DFT results

B3LYP-D4/C-PCM with 12 explicit outer waters predicts that [TiO(C3H3O4)(H2O)3]⁺(aq) (octahedral, singlet, ligand bound by 2 carboxyl O, protonated at carboxyl O; ligand, in any protonation state: malonate) has a mean length of the Ti–O bonds to the ligand's carboxyl donors of 2.104 Å, an average Ti=O bond length of 1.664 Å, an average titanium–water bond length of 2.052 Å, a n_HB donated to outer-shell waters of 7 and a H-bond count with outer waters (solute as acceptor) of 2.